Simulation summary

Q: What does DFT (r2SCAN) give for BaZrPb2O6 (P4mm)?
A: The lowest optical phonon at the zone centre (negative if imaginary) is -101.1 cm⁻¹.

Task: estimate the DFT (PBEsol) result for double perovskite Sr$_2$AlTaO$_6$ (at 2 gigapascals).
Answer: lowest optical phonon at the zone centre (negative if imaginary) -51.12 cm⁻¹

Q: What does DFT (r2SCAN) give for TiSi$_4$C$_5$ (R3m)?
A: The lowest optical phonon at the zone centre (negative if imaginary) is 100.8 cm⁻¹, the mean lattice thermal conductivity at 300 K is 138.7 W/(m K), the lattice thermal conductivity across the c axis at 300 K is 187.7 W/(m K) and the mean lattice thermal conductivity at 300 K with a single isotope of each element is 158.5 W/(m K).

Q: What does DFT (PBEsol) give for Ca2RuZnO6 (I4/m)?
A: The lowest optical phonon at the zone centre (negative if imaginary) is -133.2 cm⁻¹.